Computed values

amorphous Ta3N5, reaction Ta-N + HBr → Ta-Br + H-N of one molecule with one Ta-N bond, at one 2.12 Å bond picked as typical, with the attacked Ta bonded to 6 N, and the leaving N to 4 Ta at angles of 88°, 99° and 171° to the bond by PBE0-D3(BJ) on r²SCAN+rVV10 geometries (remark: a learned potential made the glass; leaves out any barrier to the bond's final parting) => calculated supercell bandgap at the Γ point in the transition state 2.95 eV
α-alumina (No. 167), Mg_Al defect, charge -1, C3 symmetry, atom: the defect's Mg, with 6 O as neighbours by r2SCAN meta-GGA => highest local vibrational mode (LVM) frequency with only this atom allowed to move 451 cm-1, middle principal Einstein frequency of the atom with the rest of the lattice held fixed 450 cm-1, Einstein-oscillator wavenumber ν̃_E for one atom vibrating along its axis of smallest force constant in an otherwise rigid lattice 402 cm-1
amorphous In2O3 (a-In2O3), In atom (bonded to 6 O; 3.68 Å from the defect) at an O vacancy with one H 2.8 Å away (charge -1; as H on metal; the missing O was bonded to 4 In; the metals nearest to the vacant site are In at 1.8 Å, In at 2.1 Å, In at 2.1 Å, In at 2.6 Å and In at 3.7 Å) by r2SCAN meta-GGA (remark: not checked against measurements; a learned potential made the glass; it may ionize in a larger cell; metals trap two of the electrons, and in HSE06 such forms are almost never as stable as charge +1; without the cell's charged background, about 0.2 eV higher per unit of positive charge; with the core hole its sign may differ) => initial-state In 1s core-level binding energy shift relative to the In average in the defect-free film -0.25 eV, In 1s BE shift (initial state only, same atom, defective minus pristine) -0.10 eV
the reaction Al(iPr-amd)(C2H5)2* → Al(iPr-amd)(C2H5)* + C2H5* on Al/Cu-terminated η2-CuAl(001) (axes b < c < a), iPr-amd: N,N'-diisopropylacetamidinate by RPBE//rev-vdW-DF2 (remark: the barrier may be too low, as DFT didn't follow the whole path; the top lies below the separated reactants or products) => transition-state energy referenced to the vapor-phase reactant 1.12 eV